First-principles data

Compound & Symmetry & System & Method & Surface energy γ [J/m²] \\
\hline
ZrTiS4 & P21/m & (010) surface, 3.7 Å film & PET-OMat-S (machine-learned potential) & 0.20 \\